orthorhombic Nb2MoVS8 (Pmm2) / r2SCAN+D3(BJ) / lattice constant a: 3.266 Å / lattice constant b: 12.13 Å / lattice constant c: 5.649 Å
triclinic GeCr2VSeS5 (P1) / BEEF-vdW (remark: doubtful: it includes the strain energy of another functional's geometry) / energy of mixing from GeCr2VSe6 and GeCr2VS6 in the R3 structure: 9.735 meV/atom
Ti12AlCd3P2 (P-6) / DFT-PBEsol / density of states within about 0.4 eV of the Fermi level: 1.270 states/eV per atom / energy of mixing from Ti6Cd2P and Ti6Al2P in the P-62m structure: 6.246 meV/atom
tetragonal Ca2IrAgC (P4/mmm), neutral Ir-site vacancy, 30-atom cell, from the pure elements / DFT (LDA) / formation energy: 4.0 eV
Nb5Se4 (I4/m), Zr substituting for Nb (12-fold site), 1 in 15 / DFT-r2SCAN / substitution energy: -0.3 eV
YbPdZn, slab cut parallel to the (001) plane, about 8 Å thick, with Ce for the outermost Yb / rev-vdW-DF2 (remark: 4f moments left out) / magnetic moment: 0.2 μB/atom
delafossite CuGaO2 (R-3m) / DFT-PBEsol / median energy of the optical transitions: 5.115 eV
Cs2TaBr6 (P-3m1), (0001) surface, 6.3 Å film / WC / density of states within about 0.2 eV of the Fermi level: 1.086 states/eV per atom
Ba2BiI (R-3m), (11-20) surface, 12.6 Å film / DFT-HSE06 / calculated smallest direct gap: 1.157 eV
cubic Pd3In (Pm-3m), Be substituting for Pd, 1 in 24 / DFT-r2SCAN / density of states within about 0.4 eV of the Fermi level: 0.528 states/eV per atom
tetragonal WIr(110) slab (P4/mmm), 7.8 Å film / DFT (LDA) (remark: doubtful: it includes the strain energy of another functional's geometry) / surface energy: 4.0 J/m2
monoclinic LaSeO3F(010) slab (P21/m), 14.7 Å film / DFT-r2SCAN (remark: doubtful: the cells may differ in a second way, such as a distortion that only some of them made, so their differences needn't come from the stated change) / surface energy: 0.4 J/m2
orthorhombic Cu2HgGeSe3Te (Amm2) / DFT-r2SCAN / lattice constant a: 8.375 Å / lattice constant b: 8.333 Å / lattice constant c: 11.28 Å / density: 6.452 g/cm³ / mean distance to the nearest neighbour: 2.469 Å / mean distance from Hg to its 4 nearest neighbours: 2.736 Å
rhombohedral Li2CaAg2P2(10-11) slab (R-3m), 7.3 Å film / DFT-HSE06 / electron affinity: 2.7 eV
rhombohedral CdHg3ZnTe5 (R3m), Sb substituting for Te (site 4 of 5), 1 in 20 / DFT-HSE06 / substitution energy: 1.8 eV
tetragonal HfMoGa6 (P4/mmm), neutral Hf-on-Ga antisite (next to 8 Ga and 4 Hf), 32-atom cell / DFT-HSE06 / density of states within about 0.4 eV of the Fermi level: 0.267 states/eV per atom
orthorhombic ZrCoCuSi2 (F222) / DFT-r2SCAN / volume: 14 Å³/atom
ZrMnGe2 (P4/nmm), (100) surface, 11.2 Å film / DFT-r2SCAN (remark: doubtful: the cells may be in different spin or electronic states, so their differences needn't come from the stated change) / surface energy: 1.7 J/m2
tetragonal ScHfCu(100) slab (P4/nmm), 6.3 Å film / N12 / density of states within about 0.2 eV of the Fermi level: 1.427 states/eV per atom
orthorhombic NbRu6Al5(001) slab (Immm), 12.7 Å film / DFT-r2SCAN / density of states within about 0.2 eV of the Fermi level: 0.742 states/eV per atom
monoclinic Ga2BiSbS4 (P2/m) / DFT-PBEsol / volume: 22 Å³/atom
orthorhombic LaCeIr2Ga6 (Amm2) / DFT-HSE06 (remark: doubtful: it includes the strain energy of another functional's geometry) / energy of mixing from CeIrGa3 and LaIrGa3 in the I4mm structure: 5.515 meV/atom
monoclinic Cu4Ga3AlO8 (P2/m) / r2SCAN0 / calculated widest gap near the Fermi level: 3.899 eV / calculated gap between filled and empty levels: 3.899 eV
Hf3Rh2CuGaAl2 (Amm2), (010) surface, 12.4 Å film / HISS / work function: 4.1 eV